First-principles data

An Al(Si) center in 4H-silicon carbide (4H polytype, charge 0, spin 1/2, on the hexagonal site of Si, about C1 symmetry, nucleus: C with 4 Si at 1.88 to 1.90 Å, 3.01 Å from the atom with the most spin) was studied in HSE06 (remark: the cell is far too small for this state; sensitive to the k-mesh; rough, as it's sensitive to the k-mesh), where its smallest-magnitude principal component of the carbon-13 HFC tensor equals -1.97 MHz, its principal ¹³C hyperfine coupling constant of intermediate magnitude equals -2.02 MHz, its largest-magnitude principal component of the carbon-13 HFC tensor equals 17.2 MHz and its core-polarization contribution to the ¹³C isotropic hyperfine coupling constant equals -7.40 MHz.
Within HSE06, the V(C)-As(C) complex in cubic diamond (carbon) (charge 0, spin 1/2, about C2h symmetry, nucleus: C with 4 C at 1.54 to 1.56 Å, 2.47 Å from the atom with the most spin, mean of 4 alike) is found to have a smallest-magnitude principal component of the carbon-13 HFC tensor of 4.72 MHz, a principal ¹³C hyperfine coupling constant of intermediate magnitude of 4.84 MHz, a largest-magnitude principal component of the carbon-13 HFC tensor of 10.2 MHz and a core-polarization contribution to the ¹³C isotropic hyperfine coupling constant of -1.84 MHz.